Calculated properties

compound  space group  system  expt.  theory  remark  result
TaW4Ru3  P4/mmm  -  -  PW91  -  average volume per atom 15.6 Å^3/atom
MoCo$_{2}$B$_{4}$ (molybdenum cobalt boride)  Immm  -1% [001] uniaxial strain  -  PBE  -  DOS within ~0.2 eV of E$_{F}$ 0.273 states/eV per atom; strain energy E$_{s}$ 1.394 meV/atom; stress along the uniaxial loading direction (positive for tension) -5.395 GPa
YBi$_{2}$O$_{4}$Cl  P4/mmm  -  -  MACE-MPA-0 (machine-learned potential)  -  bulk modulus 67 GPa
HgMnTe$_{2}$ (mercury manganese telluride)  P$\bar{4}$m2  -  -  PBE  not the ground state; doubtful  DOS within ~0.2 eV of E$_{F}$ 0.105 states/eV per atom; spin polarisation near the Fermi level 6.69 %
Ba$_{2}$HfTiSe$_{6}$ (barium hafnium titanium selenide)  P$\bar{3}$m1  +2% [0001] uniaxial strain  -  PBEsol  -  DOS within ~0.2 eV of E$_{F}$ 0.270 states/eV per atom; strain energy E$_{s}$ 2.679 meV/atom; stress along the uniaxial loading direction (positive for tension) 1.736 GPa
Zn$_{3}$P$_{2}$ (zinc phosphide)  Pn$\bar{3}$m  4 GPa  Zn3P2 (P42/nmc) at ambient pressure: band gap 1.5 eV  r2SCAN  -  theoretical band gap E$_{g}$ 0.00 eV
LiC (lithium carbide)  Immm  under biaxial strain of +2.4% in the (001) plane  -  GW (G₀W₀@PBE)  -  theoretical minimum vertical band gap 5.856 eV
beta-Y2Si2O7  C2/m  +1.12% shear strain between [010] and [100]  -  PBEsol  -  electron effective mass 0.50 m_e
Y$_{2}$InN$_{3}$ (yttrium indium nitride)  P$\bar{3}$m1  -  -  PBEsol  -  frequency of the lowest Γ-point optical mode (negative values denote imaginary frequencies) 96.33 cm^-1; orientationally averaged electronic relative permittivity ε$_{r}$,∞ 9.157
MgLaYO4  I4mm  at 4 GPa  -  r2SCAN  -  unit-cell parameter a 3.794 Å; lattice parameter c 12.09 Å; theoretical density 6.031 g/cm³; ⟨d$_{NN}$⟩ 2.061 Å; shortest bond length from Mg to its first coordination sphere 1.897 Å; maximum distance from Mg to its first-shell neighbors 2.276 Å
PbMgS2  R3m  -  -  r2SCAN+rVV10  -  electron effective mass 0.53 m_e
Gd$_{3}$BWO$_{9}$  P6$_{3}$  -  -  PBE+U  -  formation energy from the elements -3.34 eV/atom